* TiFeCoGa (No. 216): r2SCAN formation enthalpy -0.36 eV per atom
* MoO2(OH)2·H2O (No. 5): r2SCAN+D4 formation enthalpy -1.44 eV per atom [experimental value: H2MoO4(H2O) (P21/c): formation enthalpy -1360 kJ/mol (298.15 K, yellow form)]
* coccinite (mercury(II) iodide): vdW-DF3-opt2 formation enthalpy -0.24 eV per atom [experimental value: formation enthalpy -0.3641 eV/atom (red α, tetragonal)]
* CoPt3Sn2Se12 (No. 10): r2SCAN+rVV10 formation enthalpy -0.41 eV per atom